First-principles data

PET-OMAD-S (machine-learned potential) predicts that BaPbW2O8 in I-4m2 has a frequency of the lowest Γ-point optical mode (negative values denote imaginary frequencies) of 27.80 cm⁻¹.